Simulation summary

Formula & Symmetry & Method & Formation energy per atom [eV atom⁻¹] & experiment \\
\hline
Ca₆Si₂O & P2₁/c & r2SCAN & -1.02 & - \\
MoO₂Br₂ & Pmm2 & r2SCAN+rVV10 & -1.39 & MoO2Br2 (phase not stated): formation enthalpy -150.4 kcal/mol (298 K) \\
C₁₆H₂₈N₁₀O₁₀Zn & P-1 & r2SCAN+rVV10 & -0.43 & - \\
CaSnS₃ & Pnma & r2SCAN & -1.22 & - \\
RbCoAsO4 & R-3 & r2SCAN+U & -1.69 & - \\
C₄H₈N₂O₂ & Pbca & r2SCAN+rVV10 & -0.41 & - \\
La₃Pd₅Al₆ & Pmmn & r2SCAN & -0.82 & - \\
Y₂AgAuS₄ & P-6m2 & r2SCAN+rVV10 & -1.48 & - \\
Bi3TiNbO9 & I4mm & r2SCAN & -2.13 & - \\
YSc2IrO8 & Cmmm & r2SCAN & -2.56 & - \\
monoclinic Rb₂KScF₆ & - & r2SCAN & -3.57 & - \\
Li₄GeRuO₆ & C2 & r2SCAN & -1.91 & - \\
Rh₂GeP & P2₁/c & r2SCAN & -0.71 & - \\
Na₂LiF₃ & Immm & r2SCAN & -2.98 & - \\
Tl₃IrCl₆ & P2₁/c & r2SCAN+rVV10 & -1.03 & - \\
NaLiCO₃ & P-6 & r2SCAN & -1.95 & - \\
Sc₅Ru₄Rh & P4/mmm & r2SCAN & -0.68 & - \\
La₄PdAu₃ & Pmm2 & r2SCAN & -0.88 & - \\
K2HgSe & Fm-3m & r2SCAN+rVV10 & -0.93 & - \\
C₁₇H₁₂N₆O₃S₂ & C2/c & r2SCAN+rVV10 & -0.03 & - \\
Cr₄Mn₂Zn₃C₃ & C2/c & r2SCAN & -0.02 & - \\
C₄H₈CuO₆ & P-1 & r2SCAN+rVV10 & -0.80 & - \\
TiGeSb & P4/nmm & r2SCAN & -0.45 & - \\
NiPdGa₂ & P2₁ & r2SCAN & -0.49 & - \\